ZrCoSi [#11]; PBEsol; ΔH<sub>f</sub>: -0.90 eV atom⁻¹
chalcopyrite CuInTe<sub>2</sub>, Zr replacing Cu, 1 of 8 replaced; r2SCAN (remark: doubtful: the moment doesn't fit the electron count, so bands are partly filled on this k-mesh); M<sub>tot</sub> per cell: 1.501 μ_B; largest on-site spin moment: 0.798 μ_B